Simulation summary

crystal, system, method, shortest distance from the molecule's O to the surface's W [Å], height of the precursor's Mo above the undisturbed layer's top heavy atom [Å], net Bader charge of the adsorbed molecule [e]
bare W(110) slab, "Mo(CO)6 adsorbed on a full inhibitor layer of aniline (bound by aniline → C6H6N* + ½ H2; 2.0 per nm²), A = 1.48 nm² per cell", r2SCAN+rVV10, 2.20, 3.0, -0.33